Q: What does rev-vdW-DF2 give for the band of the symmetric N-H stretch of hydrogen-bonded NH2 bonded to Si (one mode per cell) at the reacting site after the step N-H* + HfCl4 → N-HfCl3* + HCl on NH2/NH-terminated amorphous Si3N4 (4.3 NH2/nm², 4.3 NH/nm²) (in-plane cell area of 1.2 nm²) (remark: one small patch, and a learned potential made the glass; the product may have lower forms)?
A: The average interatomic distance in the bonds that stretch is 1.021 Å.

Q: What does DFT-PBEsol give for the band of the O-H stretch of OH bonded to Hf and Si (one mode per cell) at the reacting site before the step Hf-O-H* + AlMe3 → Hf-O-AlMe2* + CH4 (earlier: HfCl4 binds at O-H and loses Cl as HCl, then H2O replaces the grafted group's Cl with OH, releasing HCl (three times)) on low-cristobalite SiO2(101) (single-silanol coverage: 4.9 nm⁻²) (in-plane cell area of 1.6 nm²)?
A: The average interatomic distance in the bonds that stretch is 0.982 Å.